{"formula": "SiClOCH(CH2N(CH3)2)(CH3)* on NiSi(111) (Ni/Si termination)", "xc": "RPBE//rev-vdW-DF2", "remark": "the same calculation in rev-vdW-DF2 missed its lab check", "formation energy (against CH4(g), NH3(g), H2O(g), SiH4(g), HCl(g) and H2(g)) [eV]": 4.13}
{"formula": "dissociation of adsorbed SiH2CH3 into adsorbed SiHCH3 and H on W(110)", "xc": "harmonic transition-state theory on RPBE//rev-vdW-DF2", "log10 of the reverse rate constant in s⁻¹ at 300 °C, per site at unit coverages": 8.9}
{"formula": "amorphous InGaZnO4 with a low mass density of 4.75 g cm⁻³", "case": "nearest metal to an H on metal at an O vacancy holding two H (charge +2)", "xc": "HSE06 ΔSCF on r2SCAN geometries", "remark": "not checked against measurements; a learned potential made the glass; without the cell's charged background, about 0.2 eV higher per unit of positive charge", "site-averaged Ga 2p CLS (6 Ga sites, site BE minus mean Ga BE in the defect-free film) [eV]": 0.60, "minimum Ga 2p core-level binding-energy shift over 6 Ga sites (relative to the Ga mean in the defect-free film) [eV]": 0.10, "highest Ga 2p core-level shift among 6 Ga sites, relative to the mean Ga 2p binding energy of the defect-free film [eV]": 1.27}
{"formula": "CuInP2S6 (monolayer, structure type CuInP2S6)", "case": "εxx = εyy = -1%, uniform P → −P switching in a fixed cell", "xc": "LDA", "remark": "not checked against measurements", "switching barrier [meV per 10-atom cell]": 185.82}
{"formula": "the reaction Ir(CH3C(O)CC(CH3)O)(acac)* → Ir(acac)* + CH3C(O)CC(CH3)O* on Ir(211)", "case": "acac: acetylacetonate", "xc": "harmonic transition-state theory on r2SCAN+rVV10//rev-vdW-DF2", "remark": "the same calculation in rev-vdW-DF2 missed its lab check on barriers", "log10 of the forward rate constant in s⁻¹ at 200 °C": 3.3, "log10 of the forward rate constant in s⁻¹ at 300 °C": 4.8, "log10 of the forward rate constant in s⁻¹ at 400 °C": 5.8, "log10 of the reverse rate constant in s⁻¹ at 300 °C, per site at unit coverages": 3.3}
{"formula": "amorphous HfO2 with 6.7 OH/nm²", "case": "reaction O-H* + HfCp2Me2 → O-Hf(C5H5)2Me* + CH4 (HfCp2Me2 = bis(cyclopentadienyl)dimethylhafnium) at a full inhibitor layer of (dimethylamino)trimethylsilane (bound by SiMe3(NMe2) + H* → SiC3H9* + C2H7N; 2.5 per nm²), 1.19 nm² surface unit cell, gas-phase pressure of 10 Pa", "xc": "transition-state theory on rev-vdW-DF2//r2SCAN+rVV10", "remark": "not checked against measurements; one patch of a glass that a learned potential made; with estimated vibrations", "base-10 logarithm of the per-site net rate in s⁻¹ at 150 °C, assuming no competing reactions": -21.3, "base-10 logarithm of the per-site net rate in s⁻¹ at 250 °C, assuming no competing reactions": -17.8, "base-10 logarithm of the per-site net rate in s⁻¹ at 350 °C, assuming no competing reactions": -15.3}
{"formula": "the reaction Ta(NH2)Cl5* + H* → Ta(NH2)Cl4* + HCl* on N-terminated ε-TaN(10-11)", "xc": "optB88-vdW//rev-vdW-DF2", "remark": "the same calculation in rev-vdW-DF2 missed its lab check; only an estimate, as no saddle converged; a reactant or product has no intact minimum", "energy barrier measured from the isolated adsorbed reactants [eV]": 3.58}
{"formula": "V_O in amorphous In-Ga-O (In:Ga = 2:1 at. ratio)", "case": "N = 180 atoms, sample 4, EF − E_CBM = 0, with respect to ½O2", "xc": "HSE", "remark": "a learned potential made the glass; not checked against measurements", "lowest defect formation energy over all sites, charge state +2 [eV]": 1.51, "lowest defect formation energy over all sites, charge state 0 [eV]": 2.76}
{"formula": "gaseous Mo(C6H9N2O)2O2 (C6H9N2O has SMILES CC(C)([O-])n1cccn1)", "case": "from the crystal with space group Cc, 2 formula units per primitive cell", "xc": "rev-vdW-DF2", "electric dipole moment [D]": 7.54, "average length of the Mo–O bonds [Å]": 1.844, "average length of the Mo–N bonds [Å]": 2.365}
{"formula": "chlorine interstitial defect in amorphous In-Ga-Zn oxide of metal composition In:Ga:Zn = 5:1:3", "case": "at a site where it rests at charge -1 as a chloride ion, with Cl bonded to Zn at 2.49 Å, Zn at 2.72 Å, In at 2.74 Å, Fermi level at the conduction band minimum, against ½Cl2", "xc": "r²SCAN", "remark": "a learned potential made the glass; not checked against measurements; one site in one model", "ΔEf (charge -1) [eV]": -0.28}
{"formula": "rutile TiO2 supercell (8 formula units) containing 1 oxygen vacancy and 2 Y substituting for Ti", "case": "lowest-energy configuration found, (110) film under 0% biaxial strain, space group Imm2, ideal rutile axes with a ≤ b", "xc": "PBEsol on r2SCAN+rVV10 geometries", "remark": "this method missed its lab check; for one orientation of the dopants", "electronic contribution to the permittivity along a": 5.34, "relative permittivity at optical frequencies for E ∥ b": 5.34, "high-frequency relative permittivity parallel to the c axis": 5.91}
{"formula": "Mo(110) with one threefold-site O atom per two top-layer Mo atoms (2×1 periodicity)", "case": "Cl atom (in Cl2Ti; bonded to Ti) of reacted TiCl4 (split into Cl2Ti (on Mo and O) and 2 × Cl (on Mo)), adsorbate coverage of 0.89 per nm²", "xc": "RPBE ΔSCF on r2SCAN+rVV10 geometries", "remark": "its lab check passed, but had no case like this; other products may be lower", "Cl 2p3/2 binding energy (referenced to the Fermi level, calibrated to one measured line) [eV]": 198.40}
{"formula": "O vacancy near the o-Hf0.5Zr0.5O2(100)/a-Al2O3 interface", "case": "a-Al2O3 side, 0.0 Å from interface 1, local coordination 2 Al + 1 Hf + 1 Zr", "xc": "HSE", "remark": "one site in one model; one charge is only metastable; the glass itself may hold the carrier; this method missed its lab check", "(-1/-2) charge transition level above the VBM of orthorhombic Hf0.5Zr0.5O2 [eV]": 5.73, "transition level below conduction band of orthorhombic Hf0.5Zr0.5O2 (-1/-2) [eV]": -0.17, "-1/-2 CTL referenced to the VBM of amorphous Al2O3 [eV]": 5.40, "(-1/-2) charge transition level below the CBM of amorphous Al2O3 [eV]": 0.04}
{"formula": "Si(100)-(2×1):H with one H per dimer atom", "case": "etch step (*Si)2(*SiH)SiF + HF(g) → (*Si)(*SiH)SiF2 + *SiH (HF breaking the Si-Si back bond; doped with As; As in place of a subsurface Si, two bonds from the site), simulation cell of 1.18 nm²", "xc": "rev-vdW-DF2//r2SCAN+rVV10", "remark": "not checked against measurements; a state is metallic, and so sensitive to the k-mesh", "reactant adsorption energy (negative if bound) [eV]": -0.36, "reaction energy E_rxn of product formation at the best site located, referenced to infinitely separated reactants [eV]": -0.68}
{"formula": "gas-phase negative ion formation via e⁻ + ZrF4(C2H4) → ZrF3(C2H4) + F⁻", "xc": "B2GP-PLYP-D3(BJ)//ωB97X-D3(BJ)", "remark": "not checked against measurements", "thermodynamic threshold (T = 0 K) [eV]": 2.67}
{"formula": "methylated a-SiO2 slab modeling SiOCH, bearing 2.8 Si-CH3 groups and 1.4 OH groups per nm²", "case": "(benzene)(1,3-cyclohexadiene)ruthenium adsorbed on a full inhibitor layer of bis(dimethylamino)dimethylsilane (bound by SiMe2(NMe2)2 + H* → SiC4H12N* + C2H7N; 0.7 per nm²), A = 1.45 nm² per cell", "xc": "rev-vdW-DF2//r2SCAN+rVV10", "remark": "not checked against measurements; one patch of a glass that a learned potential made; the slab may have a lower form", "molecular adsorption energy, E(surface + molecule) − E(surface) − E(molecule) [eV]": -0.61}
{"formula": "hydrogen interstitial defect in amorphous In-Ga-Zn oxide of metal composition In:Ga:Zn = 4:2:3", "case": "168-atom supercell, sample 2", "xc": "DD-PBE0 + transition-state theory with r2SCAN prefactors", "remark": "a learned potential made the glass; the activation energy is too high, to judge by measurements", "defect diffusivity at 100 °C in charge state +1, as log10(D in cm²/s)": -20.9, "defect diffusivity at 200 °C in charge state +1, as log10(D in cm²/s)": -16.7, "defect diffusivity at 300 °C in charge state +1, as log10(D in cm²/s)": -13.9, "defect diffusivity at 400 °C in charge state +1, as log10(D in cm²/s)": -11.9}
{"formula": "Sc-doped m-Hf0.5Zr0.5O2 (P21/c), 18.8 cat% Sc, with 4.69% compensating O vacancies", "case": "stress-free, Hf13Zr13Sc6O61 SQS supercell, one configuration", "xc": "GGA-PBEsol", "remark": "not checked against measurements; the polar phase is strongly distorted; a more distorted form of the stress-free polar phase is lower", "energy above the polar orthorhombic phase (Pca2_1) [meV per formula unit]": -49.9}
{"formula": "vacancy-compensated Y-doped Hf0.5Zr0.5O2 in the antipolar Pbca structure, 6.25% Y on cation sites, 1.56% V_O on O sites", "case": "epitaxial constraint: polar phase (001), biaxial strain +2%, orientation of lowest energy for this phase, 1 SQS, Hf15Zr15Y2O63", "xc": "LDA", "remark": "not checked against measurements", "shortest axis of the pseudocubic unit cell [Å]": 4.907, "middle pseudocubic lattice parameter [Å]": 5.112, "longest pseudocubic lattice constant [Å]": 5.311}
{"formula": "dissociation of adsorbed C2H6 into 2 adsorbed CH3 on the Al-terminated Al3Ta(110) surface", "xc": "optB88-vdW//rev-vdW-DF2", "remark": "not checked against measurements", "ΔE_rxn (species adsorbed separately) [eV]": 0.09}
{"formula": "second transition state in the aqueous cleavage of the Si-O bond of Si(OH)3-OB(OH)2 (a cluster model of borosilicate glass) by H3PO4", "case": "3 further explicit waters, etchant at 1 mol/L, associative path; at this point: Si-O breaks and H transfer", "xc": "ωB97M-V/SMD//B3LYP-D4", "WBI(Si–O_leaving)": 0.40, "intrinsic atomic orbital (IAO) charge on the Si center [e]": 1.89, "IAO-derived partial atomic charge on the O being displaced [e]": -0.76}
{"formula": "diamond-cubic Ge", "sg": "Fd-3m", "case": "point defect S(Ge), q = +1, S = 1/2, n_def = 1 × 10²⁰ cm⁻³, no scattering by free electrons or holes", "xc": "PBEsol (partly with r2SCAN force constants) + T-matrix and Boltzmann transport", "remark": "the same calculation in r2SCAN missed its lab check on dopants that give free carriers; leaves out scattering by the defect's spin or reorientation; from a small supercell, whose images affect the defect strongly; the host's gap nearly or wholly closes in this functional; sensitive to a small gap between the defect's levels", "mean phonon-defect scattering rate τ⁻¹ at a frequency of 0.5 THz [ns⁻¹]": 0.11, "mean phonon-defect scattering rate τ⁻¹ at a frequency of 1 THz [ns⁻¹]": 2.2, "mean phonon-defect scattering rate τ⁻¹ at a frequency of 1.5 THz [ns⁻¹]": 20, "mean phonon-defect scattering rate τ⁻¹ at a frequency of 2 THz [ns⁻¹]": 48, "mean phonon-defect scattering rate τ⁻¹ at a frequency of 3 THz [ns⁻¹]": 26, "mean phonon-defect scattering rate τ⁻¹ at a frequency of 4 THz [ns⁻¹]": 24}
{"formula": "SiF adlayer on the Si-terminated TiSi(210) surface (b < c < a)", "case": "in-plane cell area 0.97 nm²", "xc": "rev-vdW-DF2", "remark": "at best metastable in rev-vdW-DF2", "work function at an adsorbate density of 14.4 nm⁻² [eV]": 6.54, "mean atoms-in-molecules (Bader) net charge per adsorbate at 14.4 per square nanometre [e]": -0.18}
{"formula": "gaseous PtOBr2⁺", "case": "cation of: dibromooxoplatinum", "xc": "ωB97M-V//ωB97X-D3(BJ)", "spin degeneracy of the electronic ground state": 2}